First-principles data

We ran r²SCAN on the (001) surface of Ba4Zr3TiO12 (space group P4/mmm) (ending in ZrO2 over BaO, ZrO2, BaO and ZrO2, from the bulk band edges) and found that its electron affinity (EA) is 3.37 eV.

We ran HSE06 on interstitial H in Cu2ZnSiTeS3 (space group No. 8) and found that its trap level Et − Ev (1+/1-) is 0.63 eV and its trap depth Ec − Et (1+/1-) is 1.21 eV.

We ran r2SCAN+rVV10 on Zr2Te3Se (space group No. 164) and found that its exfoliation energy is 19.9 meV Å⁻², its energy of exfoliation is 89 meV per atom, its work function W of the 2D sheet is 5.04 eV, its overall nucleus-to-nucleus thickness of the 2D sheet is 3.62 Å and its single-layer strain on separation from the parent crystal is 0.0 %.

When Mg on the Sc site in B-type Sc2O3 (space group No. 12) (Wyck. 4i, x/a = 0.47, y/b = 0, z/c = 0.18) is calculated with r2SCAN with HSE06 band edges, the number of unpaired electrons (q = +1) is 0.00, the number of unpaired electrons (q = 0) is 1 and the number of unpaired electrons (q = -1) is 0.00.

We ran HSE06 on a (101)-oriented surface of copper vanadium oxide (CuV2O6) (space group No. 2) (terminated by O over 2 O, from the bulk band edges) and found that its electron affinity (EA) is 5.20 eV.

When S on the P site in Ag3Sn2Si3P6 (space group No. 217) (at the allowed chemical potentials that minimize its formation energy) is calculated with r2SCAN with HSE06 band edges, the formation energy at the VBM for charge state +1 is 1.08 eV, the formation energy at the VBM for charge state 0 is 1.39 eV and the formation energy at the VBM for charge state -1 is 1.88 eV.

We ran r²SCAN on Ca3SeS2(10-11) (space group No. 164) (terminated by a half-occupied layer of Se over Ca) and found that its shift of the outer Se atoms toward the vacuum, relative to the slab midplane is 0.21 Å.

We ran r2SCAN+rVV10 on InPSe2S2(100) (space group No. 5) (terminated by S over Se, from the bulk band edges) and found that its ionization potential is 6.27 eV.